compound  symmetry  system  method  remark  result
BiScBa<sub>2</sub>O<sub>6</sub>  R-3  -  PBEsol  doubtful: the cell is unstable against strain in DFT  elastic stiffness constant C<sub>11</sub> 124.6 GPa; elastic stiffness constant C<sub>12</sub> 201.8 GPa; elastic stiffness constant C<sub>13</sub> 82.52 GPa; elastic stiffness constant C<sub>33</sub> 235.2 GPa; elastic stiffness constant C<sub>44</sub> 26.32 GPa
PtNiCa<sub>2</sub>N  P4/mmm  -  PBEsol  -  bulk modulus B<sub>0</sub> 96 GPa
In4AlPAs4  Imm2  +2% uniaxial strain along [100]  PET-OMAD-S (machine-learned potential)  -  minimum optical phonon frequency ω<sub>min</sub> at the Γ point (imaginary modes negative) 44.10 1/cm
ordered CdS<sub>0.25</sub>Se<sub>0.75</sub>  Pm  +0.8% biaxial strain in the (001) plane  HSE06  -  volume per atom 28.3 Å³ per atom
B2NP  P3m1  -  PBEsol  -  minimum optical phonon frequency ω<sub>min</sub> at the Γ point (imaginary modes negative) 266.3 1/cm
K<sub>2</sub>TeBr<sub>4</sub>I<sub>2</sub>  I4/m  -  PET-MAD-S 1.6 (machine-learned potential)  -  volume per atom 37.1 Å³ per atom
AlLu  Pm-3m  +0.8% uniaxial strain along [001]  r2SCAN  doubtful: the differences between the cells may be largely numerical noise or rounding  minimum optical phonon frequency ω<sub>min</sub> at the Γ point (imaginary modes negative) 235.7 1/cm
AlBiO<sub>3</sub>  R-3  -  PBEsol  -  bulk modulus B<sub>0</sub> 43 GPa
RhLiNa<sub>2</sub>Cl<sub>6</sub>  R3  +1.6% uniaxial strain along [0001], other dimensions held  MACE-MPA-0 (machine-learned potential)  -  strain energy per atom 0.540 meV/atom; tension-positive uniaxial stress 0.404 GPa
Pb3CdS2Se2  R3m  -  PBEsol  -  formation enthalpy -0.53 eV per atom
Sr<sub>2</sub>SeS<sub>2</sub>  C2/m  -  AFQMC  -  cohesive energy per atom 4.217 eV per atom
SnRu  Pm-3m  -  WC  -  volume per atom 16.4 Å³ per atom
NaMgTeI  P3m1  -  PBEsol  -  n<sub>∞</sub> (orientational average) 2.145; linear birefringence (e-ray index minus o-ray index) -0.082
Nb3Mn  Cmmm  -  AM05  -  volume per atom 15.9 Å³ per atom
ordered Ga<sub>0.5</sub>Al<sub>0.5</sub>N  Cm  +2.25% uniaxial strain along [100], other dimensions held  r2SCAN  -  average distance from each atom to its closest neighbor 1.914 Å; shortest center-to-vertex distance in the N coordination polyhedron 1.901 Å; longest N–X distance (X = first-shell neighbor) 1.975 Å
ordered Hf<sub>0.5</sub>Zr<sub>0.5</sub>GeO<sub>4</sub>  I-4m2  -0.8% biaxial strain in the (100) plane  PBEsol  without LO-TO splitting  highest optical phonon frequency at Γ 904 1/cm